| Crystal | Space group | Case | Functional | Remark | Result |
|---|---|---|---|---|---|
| Mg12Ti3CO13N | P3m1 | - | r²SCAN | the magnetic order is undecided | magnetization M 0.0 μB per atom |
| SnGeO3 | R-3, rhombohedral | carriers: holes | full matrix elements in PBEsol, on HSE06's bands | - | μ_h from full matrix elements 91 cm²/(V s) |